Calculated properties

Task: estimate the transition-state theory on r²SCAN+rVV10 result for the reaction O-H* + Mo(cht)(CO)3 → O-Mo(CO)3(cht·H)* (Mo(cht)(CO)3 = tricarbonyl(cycloheptatriene)molybdenum) on amorphous SiO2 with 4.1 OH/nm² (1.45 nm² slab cell, gas phase at 10 Pa) (remark: this method missed its lab check on sticking probabilities; a lower path may exist; one patch of a glass that a learned potential made; the slab has a lower form).
Answer: Arrhenius activation energy of the reaction from the adsorbed state (250 °C) 1.08 eV, log10 of the prefactor of the reaction from the adsorbed state in s⁻¹ (250 °C) 13.8, log10 of the rate constant of the reaction from the adsorbed state in s⁻¹ (250 °C) 3.4, log10 of the reverse rate constant in s⁻¹ (250 °C) 2.7 and log10 of the forward rate per site in s⁻¹, ignoring the reverse reaction (250 °C) -1.6

Q: What does transition-state theory on rev-vdW-DF2//r²SCAN+rVV10 give for the reaction SiMe3(NMe2) → C5H14NSi* + H* (by C-H scission, on the surface's metal atoms; SiMe3(NMe2) = (dimethylamino)trimethylsilane) on Cu(100), with half a layer of Cl in fourfold hollows (c(2×2)) (1.01 nm² slab cell, gas phase at 10 Pa) (remark: this method missed its lab check on sticking probabilities)?
A: The Arrhenius activation energy of the reaction from the adsorbed state (250 °C) is 1.40 eV, the log10 of the rate constant of the reaction from the adsorbed state in s⁻¹ (250 °C) is -2.2, the log10 of the reverse rate constant in s⁻¹ (250 °C) is 5.3 and the log10 of the reaction probability per collision (250 °C) is -14.7.

Task: estimate the transition-state theory on r²SCAN+rVV10 result for the reaction CoCp(CO)2 → C7H4CoO2* + H* (by C-H scission; CoCp(CO)2 = dicarbonyl(cyclopentadienyl)cobalt) at a full inhibitor layer of acetylacetone (enol) (bound by Hacac → C5H7O2* + ½ H2; 2.5 per nm²) on bare (0001) face of ruthenium (1.57 nm² slab cell, gas phase at 10 Pa) (remark: not checked against measurements; the inhibitors move aside, over an unknown barrier; with estimated vibrations).
Answer: Arrhenius activation energy of the reaction from the adsorbed state (250 °C) 0.79 eV, log10 of the prefactor of the reaction from the adsorbed state in s⁻¹ (250 °C) 11.6, log10 of the rate constant of the reaction from the adsorbed state in s⁻¹ (250 °C) 4.0, log10 of the reverse rate constant in s⁻¹ (250 °C) 8.7 and log10 of the reaction probability per collision (250 °C) -7.1

Q: What does transition-state theory on optB88-vdW//r²SCAN+rVV10 give for the reaction Si-H* + hexyne → Si-(hexyne·H)* (hexyne = 3-hexyne) on dimerized Si(100)-(2×1) surface saturated with one H atom per dimer atom (1.18 nm² slab cell, gas phase at 10 Pa) (remark: r2SCAN+rVV10 missed its lab check on sticking probabilities; a higher saddle may lie on the way; an unconfirmed saddle)?
A: The Arrhenius activation energy of the reaction from the adsorbed state (250 °C) is 1.12 eV, the log10 of the rate constant of the reaction from the adsorbed state in s⁻¹ (250 °C) is 0.5, the log10 of the reverse rate constant in s⁻¹ (250 °C) is -12.0 and the log10 of the reaction probability per collision (250 °C) is -11.8.

Task: estimate the transition-state theory on optB88-vdW//r²SCAN+rVV10 result for the reaction [C5H7O2]* + Ru(tmm)(CO)3 → [C5H7O2]Ru(tmm)(CO)2* + CO (Ru(tmm)(CO)3 = tricarbonyl(trimethylenemethane)ruthenium) at a full inhibitor layer of acetylacetone (enol) (bound by Hacac → C5H7O2* + ½ H2; 2.7 per nm²) on bare W(110) (1.48 nm² cell, gas at 10 Pa) (remark: not checked against measurements; a higher saddle may lie on the way; from a constrained structure, not a true saddle; the top may be a constrained point on the way into the layer; with estimated vibrations).
Answer: Arrhenius activation energy of the reaction from the adsorbed state (250 °C) 2.58 eV, log10 of the rate constant of the reaction from the adsorbed state in s⁻¹ (250 °C) -15.0, log10 of the reverse rate constant in s⁻¹ (250 °C) -2.2 and log10 of the reaction probability per collision (250 °C) -28.1

Task: estimate the transition-state theory on optB88-vdW//r²SCAN+rVV10 result for the reaction O-H* + MoCl5 → O-MoCl4* + HCl at a full inhibitor layer of trimethoxy(propyl)silane (bound by Si(nPr)(OMe)3 + H* → SiC5H13O2* + CH4O; 1.8 per nm²), less one molecule per cell, on TiN(111) covered by a complete O layer continuing the N sublattice, with H on one third of the O atoms (1.62 nm² slab cell, gas phase at 10 Pa) (remark: not checked against measurements; each molecule is taken to wait as the bound ion; the adsorbed precursor is ionized, so this holds only at about one per cell; with estimated vibrations).
Answer: Arrhenius activation energy of the reaction from the adsorbed state (400 °C) 0.68 eV and log10 of the rate constant of the reaction from the adsorbed state in s⁻¹ (400 °C) 8.3

Task: estimate the transition-state theory on optB88-vdW//r²SCAN+rVV10 result for the reaction [C6H5N]H* + MoO2Cl2 → [C6H5N]MoO2Cl* + HCl at a full inhibitor layer of aniline (bound by aniline → C6H6N* + ½ H2; 2.6 per nm²) on bare (110) face of molybdenum (1.54 nm² slab cell, gas phase at 10 Pa) (remark: not checked against measurements; the adsorbed precursor is ionized, so this holds only at about one per cell; with estimated vibrations).
Answer: Arrhenius activation energy of the reaction from the adsorbed state (400 °C) 1.61 eV and log10 of the rate constant of the reaction from the adsorbed state in s⁻¹ (400 °C) -0.6

Q: What does transition-state theory on r²SCAN+rVV10 give for the reaction N-H* + SiCl4 → N-SiCl3* + HCl on a-Si3N4 with 4.3 NH2/nm² and 4.3 NH/nm² (1.16 nm² slab cell, gas phase at 10 Pa) (remark: this method missed its lab check on sticking probabilities; includes a surface proton's move; its edge-sharing tetrahedra may be unusually reactive; one patch of a glass that a learned potential made; the slab has a lower form)?
A: The Arrhenius activation energy of the reaction from the adsorbed state (250 °C) is 0.66 eV, the log10 of the prefactor of the reaction from the adsorbed state in s⁻¹ (250 °C) is 13.0 and the log10 of the rate constant of the reaction from the adsorbed state in s⁻¹ (250 °C) is 6.7.

Task: estimate the transition-state theory on HSE06-D3(BJ)//r²SCAN+rVV10 result for the reaction O-H* + Hf(NMe2)4 → O-Hf(NMe2)3* + HNMe2 (Hf(NMe2)4 = tetrakis(dimethylamido)hafnium) on amorphous InGaZnO4 with 6.9 OH/nm² (1.16 nm² slab cell, gas phase at 10 Pa) (remark: r2SCAN+rVV10 missed its lab check on sticking probabilities; a lower path may exist; a lower, reacted state exists; one patch of a glass that a learned potential made; the slab has a lower form).
Answer: Arrhenius activation energy of the reaction from the adsorbed state (250 °C) 0.72 eV, log10 of the rate constant of the reaction from the adsorbed state in s⁻¹ (250 °C) 6.5, log10 of the reverse rate constant in s⁻¹ (250 °C) 5.8 and log10 of the reaction probability per collision (250 °C) 0.0

Q: What does transition-state theory on r²SCAN+rVV10 give for the reaction O-H* + Ru(EtCp)2 → O-Ru(EtCp)* + EtCpH (Ru(EtCp)2 = bis(ethylcyclopentadienyl)ruthenium) at a full inhibitor layer of trimethoxy(propyl)silane (bound by Si(nPr)(OMe)3 + H* → SiC5H13O2* + CH4O; 2.0 per nm²), less one molecule per cell, on native oxide of tungsten, modeled as amorphous WO3 with 4.1 OH per nm² (1.46 nm² slab cell, gas phase at 10 Pa) (remark: not checked against measurements; from a constrained structure, not a true saddle; one patch of a glass that a learned potential made; with estimated vibrations)?
A: The Arrhenius activation energy of the reaction from the adsorbed state (250 °C) is 1.04 eV, the log10 of the prefactor of the reaction from the adsorbed state in s⁻¹ (250 °C) is 13.2, the log10 of the rate constant of the reaction from the adsorbed state in s⁻¹ (250 °C) is 3.1 and the log10 of the reaction probability per collision (250 °C) is -8.8.

Q: What does transition-state theory on rev-vdW-DF2//r²SCAN+rVV10 give for the reaction O-[C2H6ClSi]* + MoO2Cl2 → O-MoO2Cl* + [C2H6ClSi]Cl at a full inhibitor layer of dichlorodimethylsilane (bound by SiMe2Cl2 + H* → SiC2H6Cl* + HCl; 3.6 per nm²) on amorphous Al2O3 with 7.2 OH per nm² (1.11 nm² cell, gas at 10 Pa) (remark: not checked against measurements; one patch of a glass that a learned potential made; the slab has a lower form; with estimated vibrations)?
A: The Arrhenius activation energy of the reaction from the adsorbed state (400 °C) is 2.16 eV, the log10 of the rate constant of the reaction from the adsorbed state in s⁻¹ (400 °C) is -3.8, the log10 of the reverse rate constant in s⁻¹ (400 °C) is 8.8 and the log10 of the reaction probability per collision (400 °C) is -18.6.

Task: estimate the transition-state theory on r²SCAN+rVV10 result for the reaction [C4H9S]* + MoO2Cl2 → Cl* + [C4H9S]MoO2Cl at a full inhibitor layer of butanethiol (bound by BuSH + OH* → C4H9S* + H2O; 3.1 per nm²), less one molecule per cell, on amorphous Ta2O5 with 4.7 OH/nm² (1.27 nm² slab cell, gas phase at 10 Pa) (remark: not checked against measurements; one patch of a glass that a learned potential made; the slab has a lower form; with estimated vibrations).
Answer: Arrhenius activation energy of the reaction from the adsorbed state (400 °C) 0.54 eV, log10 of the prefactor of the reaction from the adsorbed state in s⁻¹ (400 °C) 12.9, log10 of the rate constant of the reaction from the adsorbed state in s⁻¹ (400 °C) 8.8, log10 of the reverse rate constant in s⁻¹ (400 °C) 8.8, Arrhenius activation energy of desorption of the gaseous product (400 °C) 1.04 eV and log10 of the prefactor of desorption of the gaseous product in s⁻¹ (400 °C) 19.5

Q: What does transition-state theory on rev-vdW-DF2//r²SCAN+rVV10 give for the reaction O-[C3H9Si]* + HfI4 → O-HfI3* + [C3H9Si]I at a full inhibitor layer of (dimethylamino)trimethylsilane (bound by SiMe3(NMe2) + H* → SiC3H9* + C2H7N; 2.5 per nm²) on amorphous HfO2 with 6.7 OH/nm² (1.19 nm² slab cell, gas phase at 10 Pa) (remark: not checked against measurements; from a constrained structure, not a true saddle; one patch of a glass that a learned potential made; with estimated vibrations)?
A: The Arrhenius activation energy of the reaction from the adsorbed state (250 °C) is 0.87 eV, the log10 of the rate constant of the reaction from the adsorbed state in s⁻¹ (250 °C) is 4.8 and the log10 of the reaction probability per collision (250 °C) is -8.8.

Q: What does transition-state theory on HSE06-D3(BJ)//r²SCAN+rVV10 give for the reaction O-[C3H9Si]* + HfCl4 → O-HfCl3* + [C3H9Si]Cl at a full inhibitor layer of (dimethylamino)trimethylsilane (bound by SiMe3(NMe2) + H* → SiC3H9* + C2H7N; 2.5 per nm²) on amorphous Si2N2O with 1.7 NH2, 3.4 OH and 3.4 NH per nm² (1.18 nm² cell, gas at 10 Pa) (remark: not checked against measurements; its edge-sharing tetrahedra may be unusually reactive; one patch of a glass that a learned potential made; the slab has a lower form; with estimated vibrations)?
A: The Arrhenius activation energy of the reaction from the adsorbed state (250 °C) is 1.99 eV, the log10 of the rate constant of the reaction from the adsorbed state in s⁻¹ (250 °C) is -6.1, the log10 of the reverse rate constant in s⁻¹ (250 °C) is 1.2 and the log10 of the reaction probability per collision (250 °C) is -18.5.

Q: What does transition-state theory on r²SCAN+rVV10 give for the reaction O-H* + Ti(NMe2)4 → O-Ti(NMe2)3* + HNMe2 (Ti(NMe2)4 = tetrakis(dimethylamido)titanium) at a full inhibitor layer of acetic acid (bound by AcOH + OH* → C2H3O2* + H2O; 4.1 per nm²), less one molecule per cell, on amorphous TiO2 with 4.1 OH/nm² (1.46 nm² slab cell, gas phase at 10 Pa) (remark: not checked against measurements; from a constrained structure, not a true saddle; one patch of a glass that a learned potential made; with estimated vibrations)?
A: The Arrhenius activation energy of the reaction from the adsorbed state (250 °C) is 0.11 eV, the log10 of the prefactor of the reaction from the adsorbed state in s⁻¹ (250 °C) is 7.6, the log10 of the rate constant of the reaction from the adsorbed state in s⁻¹ (250 °C) is 6.5, the log10 of the reverse rate constant in s⁻¹ (250 °C) is -2.0 and the log10 of the reaction probability per collision (250 °C) is -5.5.

Q: What does transition-state theory on rev-vdW-DF2//r²SCAN+rVV10 give for the reaction Ru(tmm)(CO)3 → Ru(tmm)(CO)2* + CO* (Ru(tmm)(CO)3 = tricarbonyl(trimethylenemethane)ruthenium) at a full inhibitor layer of bis(dimethylamino)dimethylsilane (bound by SiMe2(NMe2)2 → SiC6H17N2* + ½ H2; 1.2 per nm²), less one molecule per cell, on bare (111) face of platinum (1.67 nm² slab cell, gas phase at 10 Pa) (remark: not checked against measurements; with estimated vibrations)?
A: The Arrhenius activation energy of the reaction from the adsorbed state (250 °C) is 0.35 eV, the log10 of the rate constant of the reaction from the adsorbed state in s⁻¹ (250 °C) is 9.8, the log10 of the reverse rate constant in s⁻¹ (250 °C) is 7.5 and the log10 of the forward rate per site in s⁻¹, ignoring the reverse reaction (250 °C) is 4.2.

Task: estimate the transition-state theory on r²SCAN+rVV10 result for the reaction [C6H6N]* + HfCl4 → Cl* + [C6H6N]HfCl3 at a full inhibitor layer of aniline (bound by aniline → C6H6N* + H*; 4.5 per nm²) on clean (001) surface of C54-TiSi2 (1.57 nm² slab cell, gas phase at 10 Pa) (remark: not checked against measurements; from a constrained structure, not a true saddle; the slab has a lower form; with estimated vibrations).
Answer: Arrhenius activation energy of the reaction from the adsorbed state (250 °C) 1.55 eV, log10 of the prefactor of the reaction from the adsorbed state in s⁻¹ (250 °C) 13.1, log10 of the rate constant of the reaction from the adsorbed state in s⁻¹ (250 °C) -1.8 and log10 of the reaction probability per collision (250 °C) -16.4

Task: estimate the transition-state theory on rev-vdW-DF2//r²SCAN+rVV10 result for the reaction [C4H10O3P]H* + Hf(NMe2)4 → [C4H10O3P]Hf(NMe2)3* + HNMe2 (Hf(NMe2)4 = tetrakis(dimethylamido)hafnium) at a full inhibitor layer of butylphosphonic acid (bound by BuPO3H2 + OH* → PC4H10O3* + H2O; 4.5 per nm²) on hydroxylated m-ZrO2(-111) with 4.5 bridging OH/nm² (1.33 nm² slab cell, gas phase at 10 Pa) (remark: not checked against measurements; an unconfirmed saddle; the reference layer relaxed to a lower form; with estimated vibrations).
Answer: Arrhenius activation energy of the reaction from the adsorbed state (250 °C) 0.57 eV, log10 of the rate constant of the reaction from the adsorbed state in s⁻¹ (250 °C) 4.4 and log10 of the reaction probability per collision (250 °C) -9.8

Q: What does transition-state theory on r²SCAN+rVV10 give for the reaction N-H* + MoO2Cl2 → N-MoO2Cl* + HCl on (3 NH2 + 1 NH3) per 4 top Al atoms on AlN(0001) (1.00 nm² slab cell, gas phase at 10 Pa) (remark: this method missed its lab check on sticking probabilities; a higher saddle may lie on the way; a lower path may exist; includes a surface proton's move; other bonds change too; the polar slab has an unscreened field; the saddle may be that of another motion)?
A: The Arrhenius activation energy of the reaction from the adsorbed state (250 °C) is 0.73 eV, the log10 of the prefactor of the reaction from the adsorbed state in s⁻¹ (250 °C) is 13.4 and the log10 of the rate constant of the reaction from the adsorbed state in s⁻¹ (250 °C) is 6.3.

Task: estimate the transition-state theory on HSE06-D3(BJ)//r²SCAN+rVV10 result for the reaction O-H* + AlMe3 → O-AlMe2* + CH4 (AlMe3 = trimethylaluminium) on model native oxide of Cu: Cu2O(100), bridging OH coverage 5.6 per nm² (1.43 nm² slab cell, gas phase at 10 Pa) (remark: r2SCAN+rVV10 missed its lab check on sticking probabilities).
Answer: Arrhenius activation energy of the reaction from the adsorbed state (250 °C) 0.44 eV, log10 of the rate constant of the reaction from the adsorbed state in s⁻¹ (250 °C) 8.5, log10 of the reverse rate constant in s⁻¹ (250 °C) -1.6 and log10 of the reaction probability per collision (250 °C) 0.0